## AgBS2 in I-42d, (001) biaxial strain, ε = -1%
PET-OMat-S+D3(BJ) (machine-learned potential) results
volume per atom: 15.6 Å³/atom

## AuPd2V in P4/mmm, +1.5% [100] uniaxial strain, lateral dimensions fixed
HISS+SOC results
calculated electronic band gap: 0.00 eV

## AlB3P2Bi2 in Cmm2
GGA-PBEsol results
ΔH_f: 0.38 eV atom⁻¹

## NaLuBi2O6 in R3
GGA-PBEsol results
remark: without LO-TO splitting
highest Γ-point phonon frequency: 527 cm-1